DFT results

NaTaN2 in R-3m, Va_Na^×, 28-atom cell, from the pure elements by r2SCAN meta-GGA (remark: doubtful) → formation energy 2.99 eV
zinc silicate phase II, Va_Si^×, 28-atom cell, from the pure elements by r2SCAN+rVV10 → formation energy 14.69 eV
Ti3GeO8 in Cm, Va_O^× (site 6 of 8), 36-atom cell, from the pure elements by GGA-PBEsol (remark: doubtful: the cell isn't fully relaxed) → formation energy 4.94 eV
TaS2 (tantalum(IV) sulfide), Va_S^× in a sheet, 36-atom cell, Ta-rich by r2SCAN meta-GGA (remark: doubtful) → formation energy 0.27 eV